rock-salt AgF [Fm-3m]
functional: DFT-r2SCAN
Wulff shape elongation: 1
Wulff shape flatness: 1
⟨γ⟩_Wulff: 0.38 J m⁻²
formation energy of a 5 nm nanoparticle: -1.104 eV/atom
sphericity Ψ of the equilibrium particle shape: 0.97

Li4Mn2O8SnTi [P4_122, #91]
functional: r²SCAN+U
average volume per atom: 10.1 A^3/atom